Formula & System & Functional & Remark & Result \\
\hline
amorphous CaMgSi2O6 & reaction Si-O + HF → Si-F + H-O of one molecule with one Si-O bond, at one 1.67 Å bond picked as typical, with the attacked Si bonded to 4 O, and the leaving O to 2 Si and 1 Ca at angles of 88° and 111° to the bond & PBE0-D3(BJ) on r2SCAN+rVV10 geometries & a learned potential made the glass & calculated band gap at Γ of the host cell before the molecule is added 6.69 eV; calculated cell bandgap at the Γ point with the molecule adjacent, prior to reaction 6.67 eV; calculated gamma-point energy gap of the simulation cell at the TS geometry 6.72 eV; calculated Eg(Γ) of the product cell 6.73 eV \\
LaAlO3 in non-crystalline form & reaction Al-O + H2O → Al-OH + H-O of one molecule with one Al-O bond, one typical site, d(Al–O) = 1.73 Å, ∠Al–O–X = 84°, 118° and 131° to this bond, attacked Al coordination 4 O, leaving O coordination 2 Al + 2 La & PBE0-D3(BJ) on r2SCAN+rVV10 geometries & a learned potential made the glass; the attacked bond doesn't fully break & calculated gamma-point energy gap of the simulation cell at the TS geometry 6.03 eV; calculated Eg(Γ) of the product cell 5.90 eV \\
SiO2 (amorphous, Si:OH = 6:1, model formula Si36O75H6) & reaction Si-OH + H2S → Si-SH + H2O of one molecule with one Si-OH bond, single site chosen for low TS energy, bond length: 1.61 Å, attacked Si coordination: 4 O, leaving O coordination: 1 H + 1 Si, bond angle at that O: 125° & PBE0-D3(BJ) on r2SCAN+rVV10 geometries & the glass is a bond-switching model; the highest of 2 saddles & calculated gamma-point energy gap of the simulation cell at the TS geometry 5.81 eV \\
Zr2Al2O7 in non-crystalline form & reaction Al-O + HCl → Al-Cl + H-O of one molecule with one Al-O bond, one typical site, d(Al–O) = 1.83 Å, ∠Al–O–X = 92°, 101° and 110° to this bond, attacked Al coordination 4 O, leaving O coordination 3 Al + 1 Zr & PBE0-D3(BJ) on r2SCAN+rVV10 geometries & a learned potential made the glass; the molecule falls apart with no barrier; the attacked bond doesn't fully break & calculated Eg(Γ) of the product cell 5.63 eV \\
Ta3N5 in non-crystalline form & reaction Ta-N + H2S → Ta-SH + H-N of one molecule with one Ta-N bond, one representative scissile bond (2.09 Å), attacked Ta centre bound to 5 N, leaving-group N bound to 4 Ta at 97°, 99° and 148° to the scissile bond & r2SCAN+rVV10 & a learned potential made the glass; the attacked bond doesn't fully break & calculated gamma-point energy gap of the simulation cell at the TS geometry 1.58 eV; calculated Eg(Γ) of the product cell 1.54 eV \\
Al2SiO5 in non-crystalline form & reaction Si-O + HCl → Si-Cl + H-O of one molecule with one Si-O bond, for one 1.57 Å Si–O bond chosen for a low-energy transition state, attacked Si bonded to 4 O, leaving O bonded to 1 Si and 1 Al with a bond angle of 134° & PBE0-D3(BJ) on r2SCAN+rVV10 geometries & a learned potential made the glass & calculated band gap at Γ of the host cell before the molecule is added 6.62 eV; calculated cell bandgap at the Γ point with the molecule adjacent, prior to reaction 6.51 eV \\
amorphous SiBCN with 8% H (modelled as Si28B24N54C8H10) & reaction B-C + HBr → B-Br + H-C of one molecule with one B-C bond, at one 1.61 Å bond picked for a low transition state and for a low product, with the attacked B bonded to 2 N and 1 C, and the leaving C to 4 B at angles of 109°, 111° and 118° to the bond & PBE0-D3(BJ) on r2SCAN+rVV10 geometries & the glass is a bond-switching model; this glass's gap and easiest reactions may be those of defects & calculated band gap at Γ of the host cell before the molecule is added 3.82 eV; calculated cell bandgap at the Γ point with the molecule adjacent, prior to reaction 3.82 eV; calculated gamma-point energy gap of the simulation cell at the TS geometry 3.85 eV; calculated Eg(Γ) of the product cell 3.89 eV \\
carbon-bridged OSG (SiCOH) with bridging CH2:O = 1:3 (model Si32C16O48H32) & reaction Si-C + CH3OH → Si-OCH3 + H-C of one molecule with one Si-C bond, site selected as typical, Si–C distance 1.88 Å, first shell of 2 O and 2 C for the attacked Si, 2 H and 2 Si for the leaving C, Si–C–neighbor angles 107°, 108°, 118° & PBE0-D3(BJ) on r2SCAN+rVV10 geometries & the glass is a bond-switching model & calculated band gap at Γ of the host cell before the molecule is added 7.13 eV; calculated cell bandgap at the Γ point with the molecule adjacent, prior to reaction 7.02 eV; calculated gamma-point energy gap of the simulation cell at the TS geometry 6.87 eV; calculated Eg(Γ) of the product cell 7.14 eV \\
amorphous GeSe2 & reaction Se-Se + CH3OH → Se-OCH3 + H-Se of one molecule with one Se-Se bond, at one 2.38 Å bond picked for a low transition state, with the attacked Se bonded to 1 Ge and 1 Se, and the leaving Se to 1 Ge and 1 Se at an angle of 96° to the bond & PBE0-D3(BJ) on r2SCAN+rVV10 geometries & a learned potential made the glass & calculated band gap at Γ of the host cell before the molecule is added 2.58 eV; calculated cell bandgap at the Γ point with the molecule adjacent, prior to reaction 2.58 eV; calculated Eg(Γ) of the product cell 2.54 eV \\
amorphous SiO2 structure of typical density obtained via bond-switching moves & reaction Si-O + H2 → Si-H + H-O of one molecule with one Si-O bond, for one representative 1.61 Å Si–O bond, attacked Si coordinated by 4 O, leaving O by 2 Si, Si–O–Si angle 146° & PBE0-D3(BJ) on r2SCAN+rVV10 geometries & the glass is a bond-switching model & calculated band gap at Γ of the host cell before the molecule is added 8.31 eV; calculated cell bandgap at the Γ point with the molecule adjacent, prior to reaction 8.36 eV; calculated gamma-point energy gap of the simulation cell at the TS geometry 7.20 eV; calculated Eg(Γ) of the product cell 7.96 eV \\
GeO2 in non-crystalline form & reaction Ge-O + CH3OH → Ge-OCH3 + H-O of one molecule with one Ge-O bond, for one representative 1.74 Å Ge–O bond, attacked Ge coordinated by 4 O, leaving O by 2 Ge, Ge–O–Ge angle 126° & PBE0-D3(BJ) on r2SCAN+rVV10 geometries & a learned potential made the glass; the highest of 2 saddles & calculated gamma-point energy gap of the simulation cell at the TS geometry 5.34 eV \\
MgSiO3 in non-crystalline form & reaction Mg-O + NH3 → Mg-NH2 + H-O of one molecule with one Mg-O bond, for cleavage of one typical Mg–O bond of length 1.96 Å, Mg center bound to 4 O, departing O bound to 1 Si and 3 Mg, angles at O of 90°, 95° and 156° to the bond & PBE0-D3(BJ) on r2SCAN+rVV10 geometries & a learned potential made the glass; the attacked bond doesn't fully break & calculated gamma-point energy gap of the simulation cell at the TS geometry 5.68 eV; calculated Eg(Γ) of the product cell 5.50 eV \\